DFT results

Na2Se3 in Cmc21
functional: r2SCAN+rVV10
heat of formation: -0.78 eV/atom

Tl₂TeO₆ in P321
functional: r2SCAN+rVV10
heat of formation: -1.02 eV/atom

BaMg₃Rh₂ in P4/nmm
functional: r²SCAN
heat of formation: -0.32 eV/atom

Ti2AsN in P63/mmc
functional: r²SCAN
heat of formation: -1.43 eV/atom

Pd₃Tl₇ in P6₃mc
functional: r²SCAN
heat of formation: -0.09 eV/atom

Pb(IO₃)F in Pca2₁
functional: r2SCAN+rVV10
heat of formation: -1.13 eV/atom

Na₂Sr₂PbO₅ in P1̄
functional: r²SCAN
heat of formation: -2.05 eV/atom

NaLi₂InP₂ in I4̄2d
functional: r²SCAN
heat of formation: -0.63 eV/atom

rock-salt MgSe in Fm-3m
functional: HSE06
heat of formation: -1.40 eV/atom
measured: formation enthalpy = -272 kJ/mol (NaCl type (B1), 298 K)

ScCdAsSe in P3m1
functional: HSE06+D3
heat of formation: -1.09 eV/atom

Sr₂AsI in R3̄m
functional: r2SCAN+rVV10
heat of formation: -1.71 eV/atom

Ca2Ge in Fm-3m
functional: r²SCAN
heat of formation: -0.72 eV/atom

TbScS3 in Pnma
functional: r²SCAN
heat of formation: -2.31 eV/atom

anti-Ruddlesden–Popper Ca4As2O in I4/mmm
functional: HSE06
heat of formation: -1.82 eV/atom

Na₅PbSb in Cm
functional: r²SCAN
heat of formation: -0.33 eV/atom

LiNbMoO₆ in R3
functional: r²SCAN
heat of formation: -2.45 eV/atom